First-principles data

Y₃Zn₉In₂ (Immm)
functional: r2SCAN
N_4d(E_F) of Y in states/(eV·Y atom): 0.91
N_3d(E_F) of Zn in states/(eV·Zn atom): 0.010
N_5s(E_F) of In in states/(eV·In atom): 0.040
N_5p(E_F) of In in states/(eV·In atom): 0.33

Ti₈Ni₃Pd (P4/mmm)
functional: r2SCAN
N_3d(E_F) of Ti in states/(eV·Ti atom): 0.64
N_3d(E_F) of Ni in states/(eV·Ni atom): 0.42
N_4d(E_F) of Pd in states/(eV·Pd atom): 0.27

Au6InAl3 (P21/m)
functional: r2SCAN
N_5d(E_F) of Au in states/(eV·Au atom): 0.070
N_5s(E_F) of In in states/(eV·In atom): 0.14
N_5p(E_F) of In in states/(eV·In atom): 0.30
N_3p(E_F) of Al in states/(eV·Al atom): 0.32

ordered CaIn₁.₅Ga₀.₅ (P3m1)
functional: r2SCAN
N_3d(E_F) of Ca in states/(eV·Ca atom): 0.13
N_5s(E_F) of In in states/(eV·In atom): 0.017
N_5p(E_F) of In in states/(eV·In atom): 0.077
N_4s(E_F) of Ga in states/(eV·Ga atom): 0.036
N_4p(E_F) of Ga in states/(eV·Ga atom): 0.085

Y₂InSn (Amm2)
functional: r2SCAN
N_4d(E_F) of Y in states/(eV·Y atom): 1.01
N_5s(E_F) of In in states/(eV·In atom): 0.011
N_5p(E_F) of In in states/(eV·In atom): 0.34
N_5s(E_F) of Sn in states/(eV·Sn atom): 0.008
N_5p(E_F) of Sn in states/(eV·Sn atom): 0.20

La₂Co₁₄B (P4₂/mnm)
functional: r2SCAN
N_5d(E_F) of La in states/(eV·La atom): 0.50
N_4f(E_F) of La in states/(eV·La atom): 0.086
N_3d(E_F) of Co in states/(eV·Co atom): 0.78
N_2p(E_F) of B in states/(eV·B atom): 0.28

SmSbTe (P4/nmm)
functional: r2SCAN+rVV10
N_5d(E_F) of Sm in states/(eV·Sm atom): 0.060
N_5s(E_F) of Sb in states/(eV·Sb atom): 0.026
N_5p(E_F) of Sb in states/(eV·Sb atom): 0.18
N_5s(E_F) of Te in states/(eV·Te atom): 0.006
N_5p(E_F) of Te in states/(eV·Te atom): 0.27

Y₂Ni₃ (Immm)
functional: r2SCAN
N_4d(E_F) of Y in states/(eV·Y atom): 0.87
N_3d(E_F) of Ni in states/(eV·Ni atom): 0.77